First-principles data

amorphous Al2O3 bearing 7.2 OH groups per square nanometer, Ru atom (in a molecule with no bond to the surface; bonded to 10 C) of intact adsorbed (2,4-dimethylpentadienyl)(ethylcyclopentadienyl)ruthenium, adsorption density 0.90 nm⁻² / HSE06 ΔSCF on r2SCAN+rVV10 geometries (remark: not checked against measurements; one small patch, and a learned potential made the glass; the surface is metastable, as it has a lower form; less sure for a transition metal in a compound) / core-level Ru 3d5/2 binding-energy shift (relative to Ru bonded to 10 C in gaseous Ru(EtCp)(dmpd)): -0.19 eV
fluorinated m-HfO2(001) with 7.6 bridging F/nm², Ru atom (bonded to 10 C) of intact adsorbed Ru(EtCp)2, adsorption density 0.95 nm⁻² / PBEsol ΔSCF on r2SCAN+rVV10 geometries (remark: not checked against measurements; one of several forms of this termination; the surface is metastable, as it has a lower form; less sure for a transition metal in a compound) / core-level Ru 3d5/2 binding-energy shift (relative to Ru bonded to 10 C in gaseous Ru(EtCp)2): -0.01 eV